compound & space group & system & theory & remark & result & experiment \\
\hline
Zr6Sn3N2 & C2/m & - & BEEF-vdW & - & density of states within about 0.4 eV of the Fermi level 0.635 states/eV per atom & - \\
VOCl & - & sheet, +4.8% biaxial strain in its plane & WC & - & density of states within about 0.2 eV of the Fermi level 0.871 states/eV per atom; spin polarisation near the Fermi level 100 %; largest spin moment on one atom 1.554 μB & - \\
BaSr2Ti3O9 & P-3m1 & +2.4% uniaxial strain along [11-20] & mBJ & - & theoretical band gap 2.65 eV & - \\
CrV$_{2}$MoN$_{4}$ & P$\bar{3}$m1 & biaxial ε$_{∥}$ = -1%, (0001) plane & DFT (PBEsol) & - & volume 8.5 Å³/atom & - \\
GeSi$_{7}$ & Cm & biaxial ε$_{∥}$ = +1.6%, (010) plane & GFN1-xTB (tight binding) & - & volume 22.8 Å³/atom & - \\
PbZn$_{4}$S$_{3}$Te$_{2}$ & I4/mmm & - & MACE-MPA-0 (machine-learned potential) & - & lowest optical phonon at the zone centre (negative if imaginary) -128.8 cm⁻¹ & - \\
Fe$_{2}$CoPd & Cmmm & biaxial ε$_{∥}$ = +0.5%, (001) plane & PET-OMat-S (machine-learned potential) & - & energy relative to the unstrained cell 0.453 meV/atom; mean in-plane stress, positive in tension 1.157 GPa & - \\
Nb2W2CN2 & C2 & C2 order & DFT (PBEsol) & - & density of states within about 0.4 eV of the Fermi level 0.357 states/eV per atom; energy relative to the Imm2 order -10.73 meV/atom & - \\
TaSn$_{2}$ & Fddd & - & DFT (PBEsol) & - & energy of formation -0.10 eV/atom & - \\
BaSr4Ca4 & I4/mmm & - & PBEsol+D3 & doubtful: it includes the strain energy of another functional's geometry & energy of formation 0.02 eV/atom & - \\
Ti & Fm$\bar{3}$m & - & HSE06 hybrid DFT & - & bulk modulus 119 GPa & Ti (α (hcp), P63/mmc): bulk modulus = 105.1 GPa \\
Pt5Ni2 & I4/mmm & +1.5% uniaxial strain along [110] & HSE06 hybrid DFT & doubtful: the cells may be in different spin or electronic states, so their differences needn't come from the stated change & volume 14.2 Å³/atom & - \\
InGa$_{3}$As$_{3}$Sb & P3m1 & - & HSE06 hybrid DFT & - & theoretical band gap 0.18 eV & - \\
NbW2AlC2 & P63/mmc & - & r2SCAN meta-GGA & - & density 11.18 g/cm³; mean distance to the nearest neighbour 2.247 Å; lattice constant a 3.057 Å; lattice constant c 18.78 Å; mean distance from the Nb site to its 6 nearest neighbours 2.222 Å & - \\
ZnCdHg$_{3}$S$_{2}$Te$_{3}$ & Pm & biaxial ε$_{∥}$ = -0.5%, (001) plane & r2SCAN meta-GGA & - & volume 29.8 Å³/atom & - \\
Co$_{5}$CuTi$_{6}$ & Cmmm & biaxial ε$_{∥}$ = +1%, (100) plane & r2SCAN meta-GGA & doubtful & energy relative to the unstrained cell 2.398 meV/atom; mean in-plane stress, positive in tension 2.815 GPa & - \\
Na$_{2}$Li$_{2}$CaBi$_{2}$ & R$\bar{3}$m & - & PET-MAD-S 1.6 (machine-learned potential) & - & shear modulus (Hill average) 20.04 GPa; Young's modulus (Hill average) 47.43 GPa; elastic constant C11 59.61 GPa; elastic constant C12 12.33 GPa; elastic constant C13 11.29 GPa; elastic constant C33 39.71 GPa & - \\
HfZrO$_{4}$ & Cmmm & - & MS2 & - & energy relative to the I41/a structure 29.58 meV/atom & - \\
MgIrSn2 & Cmcm & - & r2SCAN meta-GGA & - & lattice constant a 4.089 Å; lattice constant b 9.839 Å; lattice constant c 8.118 Å; density 9.231 g/cm³; mean distance to the nearest neighbour 2.750 Å; shortest distance from Ir to its first shell of neighbours 2.731 Å & - \\
AuSnSb & P2$_{1}$3 & - & PET-MAD-S 1.6 (machine-learned potential) & - & energy of formation -0.11 eV/atom & - \\
CoZn$_{6}$Pd & P4/mmm & under 10 GPa pressure & DFT-LDA & - & density of states within about 0.2 eV of the Fermi level 0.477 states/eV per atom & - \\
CoPt$_{6}$Sn & P4/mmm & biaxial ε$_{∥}$ = -1%, (001) plane & DFT (PBEsol) & doubtful & magnetocrystalline anisotropy (positive for an easy axis) -0.038 meV/atom; magnetocrystalline anisotropy per volume (positive for an easy axis) -0.411 MJ/m³ & - \\
La$_{4}$GePTe$_{2}$ & Imma & Imma-ordered, unlike-pair fraction 62% & MACE-MPA-0 (machine-learned potential) & - & bulk modulus 57 GPa & - \\
Hf2Ge & I4/mcm & +1% uniaxial strain along [001] & HSE06 hybrid DFT & doubtful & density of states within about 0.2 eV of the Fermi level 0.358 states/eV per atom & - \\